DFT results

PET-MAD-S 1.6 (machine-learned potential) run on Al5P4As in Imm2, at 2 GPa finished: mean lattice thermal conductivity at 300 K = 55.77 W/(m K), mean lattice thermal conductivity at 300 K with a single isotope of each element = 55.77 W/(m K)
HSE run on InSnSb in P3m1, +1.5% axial strain along [0001] at fixed cross-section finished: density of states within about 0.2 eV of the Fermi level = 0.311 states/eV per atom, mean Fermi velocity = 10.30 10⁵ m/s
GGA-PBEsol run on SrSiSO6 in P312 finished: bulk modulus = 143 GPa
r²SCAN run on NbWRu6Si4 in I4/mmm, uniaxially strained by -1% along [001] finished: volume = 13.2 Å³/atom
GGA-PBEsol run on Ta2O5 in Cmmm, +1.6% (010) biaxial strain finished: energy relative to the unstrained cell = 11.11 meV/atom, mean in-plane stress, positive in tension = 7.876 GPa
HSE run on BaAl2Se2Te2 in Cccm, -1% uniaxial strain along [100] finished: computed smallest direct gap = 3.394 eV
BEEF-vdW run on ordered TlHf0.5Zr0.5S2Cl in Pm finished: formation energy = -1.44 eV/atom
r²SCAN run on Ca2Sn3As in Cm finished: density = 5.230 g/cm³, mean distance to the nearest neighbour = 2.905 Å, lattice constant a = 9.413 Å, lattice constant b = 8.531 Å, lattice constant c = 8.302 Å, β of the conventional cell = 103.1 °
HSE run on NbCo4Ga in F-43m finished: formation energy = 0.36 eV/atom
DFT-LDA run on GeZr2S3Se3 in P3m1, -1.5% (10-10) biaxial strain finished: computed band gap = 0.00 eV
r2SCAN+rVV10 run on ordered BiGaS0.5Te2.5 in R3m (remark: without LO-TO splitting) finished: highest zone-center phonon frequency = 230 cm-1
HSE run on Cu2CoSiS4 in Pc (remark: not the ground state; without LO-TO splitting) finished: highest zone-center phonon frequency = 523 cm-1